Simulation summary

monoclinic HfO2 (space group #14), O_{i}-W_{Hf} associate, charge -1, spin 1/2, about C1 symmetry, nucleus: W with 8 O at 1.96 to 2.33 Å, part of the defect and with the most spin
functional: DD-PBE0 on HSE06 geometries
remark: transition-metal guests' couplings missed their lab check; much of the isotropic part may be the PAW potential's error; the PAW potential made test molecules' isotropic parts too large; the orbital term is left out, and may be large; the isotropic part lacks core polarization
isotropic hyperfine parameter a for ¹⁸³W: -182 MHz